Within HSE06, BeP2Si (#122) is found to have a theoretical energy gap of 1.87 eV.
Within HSE06, Se4TiZr (#74) is found to have a theoretical energy gap of 0.00 eV.
Within HSE06, RbSb3Zn4 (#123) is found to have a theoretical energy gap of 0.00 eV.
Within HSE06, GeOS (#36) is found to have a theoretical energy gap of 4.07 eV.
CuS (#216) was studied in r²SCAN+rVV10, where its theoretical energy gap equals 0.00 eV.
xenotime O4PTb was studied in HSE06 (remark: 4f levels left out), where its theoretical energy gap equals 8.06 eV.
Within r²SCAN+rVV10, BiYZr (#139) is found to have a theoretical energy gap of 0.00 eV.
Within HSE06, B2F4H4Na2 (#156) is found to have a theoretical energy gap of 7.71 eV.